Simulation summary

ytterbium copper arsenide YbCuAs2 (P4/nmm, #129), (100) surface plane, 9.7 Å thick film | PET-OMat-S (machine-learned potential) | surface energy 1.1 J m⁻²
(001) ordered Hf0.5Ti0.5N surface (I41/amd, #141), 6.5 Å thick film | LDA | surface energy 1.9 J m⁻²
(11-20) HgAsP surface (P3m1, #156), 7.0 Å thick film | r2SCAN (remark: doubtful: it includes the strain energy of another functional's geometry) | surface energy 0.4 J m⁻²
Hg2Zn3S4Se (I-4m2), (100) surface, 3.9 Å film | HISS+SOC (remark: doubtful: it includes the strain energy of another functional's geometry) | surface energy 0.3 J m⁻²
(110) Zr2Ni2GeSb surface (I-42d, #122), 8.4 Å thick film | r2SCAN | surface energy 1.6 J m⁻²
platinum nickel germanide Pt5NiGe4 (Amm2, #38), (010) surface plane, 3.5 Å thick film | r2SCAN | surface energy 0.9 J m⁻²
beryllium zinc sulfide BeZn4S5 (I-4m2, #119), (100) surface plane, 5.6 Å thick film | mBEEF (remark: doubtful: it includes the strain energy of another functional's geometry) | surface energy 0.5 J m⁻²
CrRh5 (P-62m), (10-10) surface, 12.0 Å film | HSE06 (remark: doubtful: it includes the strain energy of another functional's geometry) | surface energy 2.7 J m⁻²
(10-10) ordered Pb2CdSe2.5Te0.5 surface (P-3m1, #164), 3.7 Å thick film | r2SCAN | surface energy 0.4 J m⁻²
nickel aluminum phosphide Ni2AlP (P21/c, #14), (010) surface plane, 13.6 Å thick film | HISS (remark: doubtful: it includes the strain energy of another functional's geometry) | surface energy 1.7 J m⁻²
delafossite ScAgO2 (R-3m), (11-20) surface, 9.6 Å film | WC (remark: doubtful: it includes the strain energy of another functional's geometry) | surface energy 1.1 J m⁻²
Ru-Co-Ni-Al compound RuCo2Ni2Al5 (Cm, #8), (11-20) surface plane, 6.1 Å thick film | MACE-MPA-0 (machine-learned potential) | surface energy 1.8 J m⁻²
Zr-Rh-Cu compound Zr5Rh4Cu (P4/mmm, #123), (110) surface plane, 4.6 Å thick film | HSE06 (remark: doubtful: it includes the strain energy of another functional's geometry) | surface energy 1.5 J m⁻²
(100) TiNiGeSi surface (Pmn21, #31), 5.8 Å thick film | r2SCAN | surface energy 1.3 J m⁻²
Ca-Mg-In compound Ca3Mg3In2 (P-62m, #189), (10-10) surface plane, 13.9 Å thick film | TM (remark: doubtful: it includes the strain energy of another functional's geometry) | surface energy 1.0 J m⁻²
(010) ordered Mg0.5Cd0.5S0.5Se0.5 surface (Pm, #6), 14.6 Å thick film | r2SCAN | surface energy 0.5 J m⁻²
(11-20) GaAl2N2P surface (P3m1, #156), 6.7 Å thick film | PBEsol | surface energy 0.9 J m⁻²
(010) BaSbAs surface (P21/m, #11), 6.4 Å thick film | r2SCAN | surface energy 0.6 J m⁻²
(11-20) ordered In0.2Ga0.8P0.2As0.8 surface (R3m, #160), 8.1 Å thick film | r2SCAN | surface energy 0.6 J m⁻²
cesium cerium chloride Cs2CeCl6 (P-3m1, #164), (0001) surface plane, 6.0 Å thick film | HSE06 | surface energy 0.0 J m⁻²
calcium lanthanum silver germanide Ca2LaAg2Ge2 (R-3m, #166), (11-20) surface plane, 11.4 Å thick film | PET-OMat-S (machine-learned potential) | surface energy 0.8 J m⁻²
ScNi (Pm-3m), (110) surface, 4.4 Å film | HSE06 (remark: doubtful: it includes the strain energy of another functional's geometry) | surface energy 1.3 J m⁻²
(11-20) LaPtSbO6 surface (P312, #149), 7.9 Å thick film | HSE06 | surface energy 1.5 J m⁻²
scandium bismuth oxide Sc2BiO (P4/nmm, #129), (001) surface plane, 8.3 Å thick film | SevenNet-l3i5 (machine-learned potential) | surface energy 0.6 J m⁻²
Ni-Cu-Sn compound NiCu2Sn4 (R-3m, #166), (0001) surface plane, 8.8 Å thick film | PET-OMat-S (machine-learned potential) | surface energy 0.6 J m⁻²
Sr-Pd-Al compound SrPdAl3 (I4mm, #107), (100) surface plane, 10.8 Å thick film | mBEEF (remark: doubtful: it includes the strain energy of another functional's geometry) | surface energy 1.1 J m⁻²
(101) Sr2SbBr surface (I41/amd, #141), 17.5 Å thick film | HSE12 (remark: doubtful: it includes the strain energy of another functional's geometry) | surface energy 0.4 J m⁻²
zirconium aluminum carbide Zr2AlC (R-3m, #166), (11-20) surface plane, 4.9 Å thick film | r²SCAN+SOC (remark: doubtful: it includes the strain energy of another functional's geometry) | surface energy 2.2 J m⁻²
Pd-Ag-Ga compound Pd4Ag3Ga (I4/mmm, #139), (100) surface plane, 10.4 Å thick film | HSE06 (remark: doubtful: it includes the strain energy of another functional's geometry) | surface energy 1.1 J m⁻²
strontium hafnium sulfide Sr2HfS4 (Pbam, #55), (100) surface plane, 14.6 Å thick film | r²SCAN+SOC (remark: doubtful: it includes the strain energy of another functional's geometry) | surface energy 0.9 J m⁻²
(001) TiSbTe surface (Immm, #71), 12.9 Å thick film | HSE06 (remark: doubtful: it includes the strain energy of another functional's geometry) | surface energy 1.5 J m⁻²
barium indium phosphide BaInP (Pnma, #62), (100) surface plane, 15.2 Å thick film | PBEsol | surface energy 0.8 J m⁻²